First-principles data

Within DFT-r2SCAN, UMo26 (Im-3m) is found to have a heat of formation of 0.0 eV per atom. LaBS3 (No. 33) was studied in DFT-r2SCAN, where its volumetric mass density equals 3.83 g/cm³, its energy above the convex hull of competing phases equals -48 meV atom⁻¹ and its crystal binding energy relative to isolated atoms equals 5.35 eV per atom. Within DFT-r2SCAN, Ti3Si2B2 (P-3m1) is found to have a net magnetic moment μ of 0.0 μB/atom. Within DFT-r2SCAN, K8Sr8PbSn7HBr2Cl36F (No. 1) is found to have a modulus of rigidity (G) of 12 GPa and an elastic modulus of 30 GPa. Within DFT-r2SCAN, OsZn2 (No. 194) is found to have a heat of formation of 0.2 eV per atom. ReIr (No. 51) was studied in DFT-r2SCAN, where its heat of formation equals -0.3 eV per atom. ScNiRh2B (No. 123) was studied in DFT-r2SCAN, where its modulus of rigidity (G) equals 93 GPa and its elastic modulus equals 242 GPa. EuUS2 (No. 129) was studied in DFT-r2SCAN, where its volume per atom equals 24 A^3/atom. Within DFT-r2SCAN, the (30-31) surface of Re3Co (No. 194) is found to have a γ_surf of 3.3 J/m2. Within DFT-r2SCAN, the (001) surface of ThNiGe2 (No. 63) (spin-paired calculation) is found to have a workfunction of 3.9 eV. Within DFT-r2SCAN, Li3InV2O8 (No. 212) is found to have a modulus of rigidity (G) of 46 GPa and an elastic modulus of 119 GPa. Within DFT-r2SCAN, the (001) surface of MgSO4 (No. 88) is found to have a VBM depth below vacuum of 8.1 eV.